First-principles data

1. Nb3Mo3CoAl [R3], neutral nitrogen in an interstitial position, 32-atom supercell, referenced to the pure elements: r2SCAN+rVV10 (remark: doubtful: it includes the strain energy of another functional's geometry) defect formation energy -0.83 eV
2. nickel monosilicide [Pmmn], molybdenum incorporated on the nickel sublattice, 1 of 16 replaced: r2SCAN substitution energy 1.00 eV
3. zinc hexafluorostannate [R-3]: PBEsol calculated widest gap near the Fermi level 3.753 eV, calculated gap between filled and empty levels 3.753 eV
4. Hf3TaRh2 [P4/mmm]: r2SCAN energy of formation -0.60 eV/atom
5. TaNbSe8 [P422], S substituting for Se, 12.5% S: r2SCAN lattice constant a 5.911 Å, lattice constant c 6.414 Å, mean distance from the doped site to its 3 nearest neighbours 2.515 Å, change in volume per atom -2.206 %
6. V2Al [I4/mmm]: PBEsol density of states within about 0.4 eV of the Fermi level 1.012 states/eV per atom
7. TaW7 [P4/mmm], zirconium incorporated on the tantalum sublattice, 1 of 4 replaced: PET-OMAD-S (machine-learned potential) substitution energy 0.59 eV
8. MnIr4 [I4/m], (110)-oriented surface, film 8.5 angstroms in thickness: HISS (remark: not the ground state) work function 5.09 eV
9. Mg3Pd2In [P4/mmm]: vdW-DF3-opt1 (remark: doubtful: it includes the strain energy of another functional's geometry) energy of formation -0.55 eV/atom
10. HSbS2 [P-1], neutral vacant antimony site, 32-atom supercell, referenced to the pure elements: r2SCAN (remark: doubtful: it includes the strain energy of another functional's geometry) defect formation energy 2.62 eV
11. Cd2Hg2SeTe3 [Pm], Mn substituting for Cd (next to 1 Se and 3 Te), 1 in 8: r2SCAN (remark: doubtful: the moment doesn't fit the electron count, so bands are partly filled on this k-mesh) net spin moment of the cell 4.889 μB, largest spin moment on one atom 4.423 μB
12. ordered Hf0.5Zr0.5Pd2In [P-6m2], (11-20)-oriented surface, film 11.2 angstroms in thickness: HSE06 density of states within about 0.2 eV of the Fermi level 0.515 states/eV per atom
13. InAlAs2 [Amm2], neutral Al-on-As antisite (next to 1 Al, 1 As and 2 In), 48-atom cell, from the pure elements: HSE06 (remark: doubtful: it includes the strain energy of another functional's geometry) defect formation energy -0.19 eV
14. AlBN2 [P-4m2], neutral vacant nitrogen site (next to 4 B), 32-site supercell: DD-r2SCANH calculated widest gap near the Fermi level 1.326 eV, calculated gap between filled and empty levels 0.000 eV
15. Rb4HfTe4 [I-42m]: N12 calculated band gap 2.32 eV
16. Ca4AuSnN2 [Amm2], (010)-oriented surface, film 8.7 angstroms in thickness: PBEsol work function 3.08 eV